Computed values

Crystal, Space group, System, Method, Remark, Result
Rb2CuAgZn2Se4, C2/m, -, PET-MAD-S 1.6 (machine-learned potential), -, bulk modulus 22 GPa
Ba3SrHf4O12, Amm2, +3.6% biaxial strain parallel to (001), DFT-r2SCAN, doubtful; without LO-TO splitting, top optical phonon 797 cm-1